Computed values

formula	case	functional	remark	result
amorphous InGaZnO4 with a low mass density of 5.53 g cm⁻³	O atom (bonded to 4 In; 3.55 Å from the defect) at interstitial H (charge +1; as a hydroxyl; nearest metals Ga at 2.3 Å, Zn at 2.3 Å, Zn at 2.7 Å, Ga at 2.8 Å and In at 3.0 Å)	DFT-r2SCAN	not checked against measurements; a learned potential made the glass; without the cell's charged background, about 0.2 eV higher per unit of positive charge; with the core hole its sign may differ	O 1s binding energy shift in the initial-state approximation, relative to the O mean in the pristine film -0.03 eV; initial-state O 1s core-level binding energy shift relative to the same atom in the defect-free structure 0.06 eV
isolated ZnO(0001) slab of 6 cation planes built from the P6_3mc wurtzite phase	2×2 cell, with 4 × (OH⁻ added on the positive face and H⁺ added on the negative face) per 36 Å² cell	r²SCAN on r²SCAN+rVV10 geometries	not checked against measurements; unsure, as the film's gap is nearly or fully closed in r2SCAN+rVV10; without spin, though a triplet is lower in r2SCAN+rVV10; some molecules are loosely bound and turn easily; sensitive to the arrangement of H	vacuum level on the side the polarization points toward minus that on the opposite side -0.03 eV